{"formula": "CaCu2O3", "sg": "Pmmn", "case": "uniaxial [100] strain of +3%", "xc": "DFT (LDA)", "density of states within about 0.4 eV of the Fermi level [states/eV per atom]": 0.295}
{"formula": "In6SnTe10", "sg": "R-3m", "xc": "r²SCAN+D3(BJ)", "density of states within about 0.4 eV of the Fermi level [states/eV per atom]": 0.308}